Within WC, MgInSnSb in No. 99 (under uniaxial strain of +1.5% in the [001] direction) (remark: doubtful) is found to have a density of states within about 0.2 eV of the Fermi level of 0.406 states/eV per atom and a mean Fermi velocity of 9.282 10⁵ m/s.
TaZnGa2 in P4/mmm (on the lattice of TaZnAl2) was studied in DFT-PBEsol, where its density of states within about 0.2 eV of the Fermi level equals 0.497 states/eV per atom.
Within HSEsol, InAu2Sb in P4/mmm is found to have a density of states within about 0.2 eV of the Fermi level of 0.332 states/eV per atom and a mean Fermi velocity of 12.08 10⁵ m/s.
Within DFT-r2SCAN, YCo2P2 in No. 139 is found to have a density of states within about 0.2 eV of the Fermi level of 0.314 states/eV per atom, a spin polarisation near the Fermi level of 4.88 %, a shear modulus (Hill average) of 111.2 GPa, a Young's modulus (Hill average) of 268.9 GPa, an elastic constant C11 of 317.1 GPa and an elastic constant C12 of 68.01 GPa.
Cr3C2 in No. 63 (+3% (001) biaxial strain, out-of-plane dimension fixed) was studied in DFT-PBEsol, where its density of states within about 0.2 eV of the Fermi level equals 0.769 states/eV per atom, its energy relative to the unstrained cell equals 34.52 meV/atom and its mean in-plane stress, positive in tension equals 19.95 GPa.
alpha-TiPd (under uniaxial strain of -1.2% in the [100] direction) was studied in DFT-PBEsol, where its density of states within about 0.2 eV of the Fermi level equals 1.177 states/eV per atom, its mean Fermi velocity equals 2.913 10⁵ m/s, its energy relative to the unstrained cell equals 1.054 meV/atom and its uniaxial stress, positive in tension equals -2.117 GPa.
Within revTPSS, PdS2 in No. 58 (under biaxial strain of +2.4% in the (100) plane) is found to have a density of states within about 0.2 eV of the Fermi level of 0.569 states/eV per atom.
Within DFT-r2SCAN, Fe4AlSi3 in No. 123 (under biaxial strain of -1.6% in the (100) plane) is found to have a density of states within about 0.2 eV of the Fermi level of 0.330 states/eV per atom, an energy relative to the unstrained cell of 9.610 meV/atom and a mean in-plane stress, positive in tension of -9.479 GPa.